Calculated properties

1. Nb3VAu2 [C2/m]: RPA@r2SCAN energy per atom referenced to the Amm2 atomic arrangement -1.761 meV/atom
2. Co2RuNiCu3 [Fmm2], I4mm order with 0% unlike pairs: vdW-DF2 (remark: doubtful: it includes the strain energy of another functional's geometry) energy per atom referenced to the Amm2 atomic arrangement -31.08 meV/atom
3. Sn2GeSi5 [P1]: MS2 (remark: doubtful: it includes the strain energy of another functional's geometry) energy per atom referenced to the Amm2 atomic arrangement 6.062 meV/atom
4. Fe2CoNiB4 [Cm]: PET-OMat-S (machine-learned potential) energy per atom referenced to the Amm2 atomic arrangement -3.592 meV/atom
5. Yb3Ag2HgGe3 [Cm]: DFT (PBEsol) energy per atom referenced to the Amm2 atomic arrangement 3.011 meV/atom
6. GaAlB2As4 [Imm2]: DFT (PBEsol) energy per atom referenced to the Amm2 atomic arrangement 34.20 meV/atom
7. InGaB2P4 [C2], C2 atomic arrangement: hybrid DFT (HSE06) energy per atom referenced to the Amm2 atomic arrangement -9.468 meV/atom
8. RhNiCu2Al4 [Imma]: optPBE-vdW (remark: doubtful: it includes the strain energy of another functional's geometry) energy per atom referenced to the Amm2 atomic arrangement 0.118 meV/atom
9. PbHg3Te4 [Amm2], Imm2 atomic arrangement: PET-MAD-S 1.6 (machine-learned potential) (remark: doubtful: a label or description may not fit the structure that was computed) energy per atom referenced to the Amm2 atomic arrangement -0.176 meV/atom
10. Zr2Ti2Fe2As3 [Imm2]: hybrid DFT (HSE06) (remark: doubtful: it includes the strain energy of another functional's geometry) energy per atom referenced to the Amm2 atomic arrangement -291.6 meV/atom
11. CaY2Au2AgIn3 [Imm2]: HISS (remark: doubtful: it includes the strain energy of another functional's geometry) energy per atom referenced to the Amm2 atomic arrangement -3.542 meV/atom
12. Ta2V2CrRh [P-1]: mBEEF (remark: doubtful: it includes the strain energy of another functional's geometry) energy per atom referenced to the Amm2 atomic arrangement 20.76 meV/atom
13. Sc2InGaN4 [Pm]: DFT (r2SCAN) energy per atom referenced to the Amm2 atomic arrangement -14.43 meV/atom
14. GeSn3TeSe3 [Imma], ordering with Imma symmetry, 50% of pairs unlike: DFT (r2SCAN) (remark: doubtful: the cells may differ in a second way, such as a distortion that only some of them made, so their differences needn't come from the stated change) energy per atom referenced to the Amm2 atomic arrangement 28.04 meV/atom
15. TaV3Cu2 [P-1]: OFR2 (remark: doubtful: it includes the strain energy of another functional's geometry) energy per atom referenced to the Amm2 atomic arrangement 3.037 meV/atom
16. In3GaP2As2 [C2]: DFT (r2SCAN) energy per atom referenced to the Amm2 atomic arrangement -0.724 meV/atom
17. FeRuGa [Cm]: optPBE-vdW (remark: not the ground state; doubtful: it includes the strain energy of another functional's geometry) energy per atom referenced to the Amm2 atomic arrangement -29.80 meV/atom
18. InGa2BP4 [Imm2]: DFT (r2SCAN) energy per atom referenced to the Amm2 atomic arrangement -23.96 meV/atom
19. HfZr2Pt2NiAl3 [Imm2]: DFT (r2SCAN) (remark: doubtful: the cells may differ in a second way, such as a distortion that only some of them made, so their differences needn't come from the stated change) energy per atom referenced to the Amm2 atomic arrangement -6.769 meV/atom
20. GaSc2N3 [Cmcm], ordering with Cmcm symmetry, 67% of pairs unlike: hybrid DFT (HSE06) (remark: doubtful: it includes the strain energy of another functional's geometry) energy per atom referenced to the Amm2 atomic arrangement -1.389 meV/atom
21. Sr3Pd3Ga2Sn [Ima2]: SevenNet-l3i5 (machine-learned potential) energy per atom referenced to the Amm2 atomic arrangement -1.989 meV/atom
22. Ti4Ir2Si3Ge [Immm]: HSE12+SOC (remark: doubtful: it includes the strain energy of another functional's geometry) energy per atom referenced to the Amm2 atomic arrangement -1.793 meV/atom
23. HfZr3Mo2Si4 [Cm]: hybrid DFT (HSE06) (remark: doubtful: it includes the strain energy of another functional's geometry) energy per atom referenced to the Amm2 atomic arrangement 0.234 meV/atom
24. NaLi2Ba3SbBi2 [Imm2]: r2SCANh (remark: doubtful: it includes the strain energy of another functional's geometry) energy per atom referenced to the Amm2 atomic arrangement 0.304 meV/atom
25. FeCoB2 [P21/m], P21/m order with 60% unlike pairs: DFT (r2SCAN) (remark: doubtful: it includes the strain energy of another functional's geometry) energy per atom referenced to the Amm2 atomic arrangement 12.74 meV/atom
26. CdPb3SSe3 [Amm2], Pm atomic arrangement: DFT (PBEsol) energy per atom referenced to the Amm2 atomic arrangement -8.647 meV/atom
27. B2PN [Cmm2], Pmm2 order with 67% unlike pairs: GFN1-xTB (tight binding) energy per atom referenced to the Amm2 atomic arrangement 11.79 meV/atom
28. CaMgZn2Se4 [Pm]: DFT (r2SCAN) energy per atom referenced to the Amm2 atomic arrangement -11.84 meV/atom
29. BaSrZr2O6 [Fm-3m]: PET-OMAD-S (machine-learned potential) (remark: doubtful: the cells may differ in a second way, such as a distortion that only some of them made, so their differences needn't come from the stated change) energy per atom referenced to the Amm2 atomic arrangement 3.506 meV/atom
30. SrLaAgZn [Pm], ordering with Pm symmetry, 50% of pairs unlike: PET-MAD-S 1.6 (machine-learned potential) energy per atom referenced to the Amm2 atomic arrangement -10.12 meV/atom
31. SrPtSbAs [Cm]: r2SCAN-L (remark: doubtful: it includes the strain energy of another functional's geometry) energy per atom referenced to the Amm2 atomic arrangement -2.776 meV/atom
32. Mg2Cd2S3Se [Cmm2]: DFT (r2SCAN) energy per atom referenced to the Amm2 atomic arrangement -0.903 meV/atom